First-principles data

- gas-phase reaction RhCp(vtms)(CO) → RhCp(vtms) + CO, vtms: vinyltrimethylsilane: ωB97M-V//PBE0-D3(BJ) (remark: not checked against measurements) enthalpy of bond dissociation at 298 K 151.7 kJ/mol, Gibbs energy change on reaction at 298 K and 1 bar 108 kJ/mol, Gibbs energy change on reaction at 500 K and 1 bar 77 kJ/mol, Gibbs energy change on reaction at 700 K and 1 bar 46 kJ/mol
- gas-phase reaction Se(iPr)2 → Se(iPr) + iPr: r2SCAN-D4//PBE0-D3(BJ) enthalpy of bond dissociation at 298 K 239.9 kJ/mol
- the gas-phase reaction RhCl(PF3)2 → Rh(PF3)2 + Cl: PBE0-D3(BJ) (remark: not checked against measurements) enthalpy of bond dissociation at 298 K 356.7 kJ/mol, reaction entropy change at 298 K, 1 bar 139 J/(mol K)
- gas-phase reaction MgCp2(C2H4) → MgCp2 + C2H4: r2SCAN-D4//PBE0-D3(BJ) (remark: not checked against measurements; a ligand is only loosely held) enthalpy of bond dissociation at 298 K 4.1 kJ/mol